Calculated properties

t-zirconia, Li_Zr center, defect formation energy minimized over growth conditions by r2SCAN with HSE06 band edges → charge-state +2 formation energy (E_F at the VB maximum) 2.01 eV, charge-state +1 formation energy (E_F at the VB maximum) 3.57 eV, charge-state 0 formation energy (E_F at the VB maximum) 4.64 eV, charge-state -1 formation energy (E_F at the VB maximum) 5.80 eV, charge-state -2 formation energy (E_F at the VB maximum) 8.02 eV, charge-state -3 formation energy (E_F at the VB maximum) 9.19 eV
BiB2O4F (P32, no. 145), V_B center, 3a site at x = 0.02, y = 0.4, z = 0.45, growth conditions giving the lowest defect formation energy by r2SCAN with HSE06 band edges (remark: further charges may be stable) → charge-state +3 formation energy (E_F at the VB maximum) 1.57 eV, charge-state +2 formation energy (E_F at the VB maximum) 1.60 eV, charge-state +1 formation energy (E_F at the VB maximum) 2.85 eV, charge-state 0 formation energy (E_F at the VB maximum) 4.89 eV, charge-state -1 formation energy (E_F at the VB maximum) 6.77 eV, charge-state -2 formation energy (E_F at the VB maximum) 8.85 eV
Al8SbAs7 (F-43m, no. 216), Tb_Al center, crystallographic site 16e at (0.62, 0.62, 0.62), synthesis conditions most favoring the defect by r2SCAN with HSE06 band edges → charge-state 0 formation energy (E_F at the VB maximum) 1.80 eV
zinc-blende magnesium selenide, Mg_i center, defect formation energy minimized over growth conditions by r2SCAN+rVV10 with HSE06 band edges (remark: further charges may be stable) → charge-state +2 formation energy (E_F at the VB maximum) -3.50 eV
zinc aluminate spinel, Er_Zn center, defect formation energy minimized over growth conditions by r2SCAN with HSE06 band edges → charge-state +1 formation energy (E_F at the VB maximum) -1.98 eV, charge-state 0 formation energy (E_F at the VB maximum) 3.94 eV
Li4P2S6 (P-3m1), O on S's site, site 6i at 0.11 0.89 0.74, in the growth that favours it most by r2SCAN with HSE06 band edges (remark: further charges may be stable) → charge-state +1 formation energy (E_F at the VB maximum) 0.55 eV, charge-state 0 formation energy (E_F at the VB maximum) 0.72 eV
wurtzite aluminum arsenide (P63mc, no. 186), H_i center, defect formation energy minimized over growth conditions by r2SCAN with HSE06 band edges → charge-state +1 formation energy (E_F at the VB maximum) 1.26 eV, charge-state -1 formation energy (E_F at the VB maximum) 3.06 eV
Mg2TeSe (P3m1, no. 156), N_Se center, defect formation energy minimized over growth conditions by r2SCAN+rVV10 with HSE06 band edges (remark: further charges may be stable) → charge-state +1 formation energy (E_F at the VB maximum) 2.90 eV, charge-state 0 formation energy (E_F at the VB maximum) 2.20 eV, charge-state -1 formation energy (E_F at the VB maximum) 2.74 eV
BaZrN2 (P4/nmm), Ba vacancy, in the growth that favours it most by r2SCAN with HSE06 band edges → charge-state +2 formation energy (E_F at the VB maximum) 3.12 eV, charge-state -2 formation energy (E_F at the VB maximum) 5.14 eV
HfS2 (R-3m), interstitial S, in the growth that favours it most by r2SCAN+rVV10 with HSE06 band edges (remark: further charges may be stable) → charge-state 0 formation energy (E_F at the VB maximum) 1.40 eV, charge-state -2 formation energy (E_F at the VB maximum) 5.01 eV
WMoS4 (Amm2, no. 38), S_Mo center, defect formation energy minimized over growth conditions by r2SCAN+rVV10 with HSE06 band edges → charge-state +1 formation energy (E_F at the VB maximum) 3.51 eV, charge-state 0 formation energy (E_F at the VB maximum) 3.45 eV, charge-state -1 formation energy (E_F at the VB maximum) 4.26 eV, charge-state -2 formation energy (E_F at the VB maximum) 5.63 eV
SrMg3SiN4 (I41/a), Li on Sr's site, in the growth that favours it most by r2SCAN with HSE06 band edges (remark: further charges may be stable) → charge-state 0 formation energy (E_F at the VB maximum) 2.04 eV, charge-state -1 formation energy (E_F at the VB maximum) 2.65 eV